Formula, Space group, Theory, Result
α-tin monoxide, -, r2SCAN+rVV10, "αV/3 at room temperature (r2SCAN, full QHA) 20.6 ppm/K; absolute ratio of negative- to positive-Grüneisen mode contributions to thermal expansion at room temperature, calculated with r²SCAN 0.00 %; Young's modulus × (r2SCAN+vdW average linear CTE at room temperature)² 21.7 J/(m³ K²)"
Sc4GeTe4, "C2/m, no. 12", r2SCAN+rVV10, "αV/3 at room temperature (r2SCAN, full QHA) 12.8 ppm/K; absolute ratio of negative- to positive-Grüneisen mode contributions to thermal expansion at room temperature, calculated with r²SCAN 0.00 %; highest linear thermal expansivity over all directions at room temperature from r2SCAN 12.7 ppm/K; minimum eigenvalue of the thermal expansion tensor at room temperature calculated with r2SCAN 11.2 ppm/K; linear CTE along the least expanding axis at room temperature calculated with r2SCAN including van der Waals interactions 11.2 ppm/K"
Ga6MoO12, "R-3, no. 148", DFT (r2SCAN), "αV/3 at room temperature (r2SCAN, full QHA) 11.8 ppm/K; absolute ratio of negative- to positive-Grüneisen mode contributions to thermal expansion at room temperature, calculated with r²SCAN 0.00 %"
PrTl2, "Cmmm, no. 65", DFT (r2SCAN), "αV/3 at room temperature (r2SCAN, full QHA) 21.6 ppm/K; absolute ratio of negative- to positive-Grüneisen mode contributions to thermal expansion at room temperature, calculated with r²SCAN 0.00 %"
Al2GeTe, "I-42d, no. 122", r2SCAN+rVV10, "αV/3 at room temperature (r2SCAN, full QHA) 6.1 ppm/K; absolute ratio of negative- to positive-Grüneisen mode contributions to thermal expansion at room temperature, calculated with r²SCAN 17 %; highest linear thermal expansivity over all directions at room temperature from r2SCAN 6.5 ppm/K; minimum eigenvalue of the thermal expansion tensor at room temperature calculated with r2SCAN 4.9 ppm/K; linear CTE along the least expanding axis at room temperature calculated with r2SCAN including van der Waals interactions 4.9 ppm/K"
ordered Mg0.25Cd0.75S, "P-43m, no. 215", r2SCAN+rVV10, "αV/3 at room temperature (r2SCAN, full QHA) 3.9 ppm/K; absolute ratio of negative- to positive-Grüneisen mode contributions to thermal expansion at room temperature, calculated with r²SCAN 48 %; absolute difference between the r2SCAN+vdW mean linear thermal expansion coefficient at room temperature and 17 × 10⁻⁶/K 13.23 ppm/K"
CrGeO4, Cmmm, DFT (r2SCAN), "αV/3 at room temperature (r2SCAN, full QHA) 5.6 ppm/K; absolute ratio of negative- to positive-Grüneisen mode contributions to thermal expansion at room temperature, calculated with r²SCAN 1 %; r2SCAN thermal pressure coefficient between 300 and 1000 K 4.80 MPa/K"
MoCoSi, "Pnma, no. 62", DFT (r2SCAN), "αV/3 at room temperature (r2SCAN, full QHA) 6.0 ppm/K; absolute ratio of negative- to positive-Grüneisen mode contributions to thermal expansion at room temperature, calculated with r²SCAN 3 %"